{"formula": "Ti-Nb-Rh compound Ti2NbRh3", "sg": "No. 123", "xc": "r2SCAN meta-GGA", "position of the reflectivity dip [nm]": 490, "reflectance at the local minimum of the reflection spectrum [%]": 50}
{"formula": "sodium yttrium plutonium sulfide Na3Y2PuS6", "sg": "No. 12", "xc": "r2SCAN meta-GGA", "magnetization M [μB/atom]": 0.42}
{"formula": "Ba2CaSb2", "sg": "Ibam", "xc": "r2SCAN+rVV10", "average QTAIM atomic volume of Ba [Å3]": 33.3, "average QTAIM atomic volume of Ca [Å3]": 16.2, "average QTAIM atomic volume of Sb [Å3]": 62.6}
{"formula": "gadolinium ruthenium germanide Gd2Ru3Ge5", "sg": "No. 72", "xc": "r2SCAN meta-GGA", "stiffness matrix element C44 [GPa]": 91.0, "stiffness matrix element C55 [GPa]": 58.7, "stiffness matrix element C66 [GPa]": 73.2}